Task: estimate the LAK on r2SCAN geometries result for Bi-doped 4H-SiC (P6₃mc, 1.3×10²¹ cm⁻³, 2.78% of C sites substituted) (neutral impurity under periodic boundary conditions, hexagonal-layer site surrounded by 4 Si, site-symmetry group 3m, cell held at the undoped r2SCAN lattice, without spin-orbit coupling) (remark: not checked against measurements; another form is close in energy, and other methods may prefer it; its carriers are neither clearly free nor bound; the valence band edge is ill-defined).
Answer: calculated mean energy of the majority-spin Bi p level in the gap (above the valence band edge) 0.35 eV, calculated bottom of the majority-spin Bi p level in the gap (above the valence band edge) -0.32 eV, calculated top of the majority-spin Bi p level in the gap (above the valence band edge) 1.00 eV, electron filling of the majority-spin bismuth p level in the bandgap 100 % and share on Bi of the majority-spin Bi p level in the gap 30 %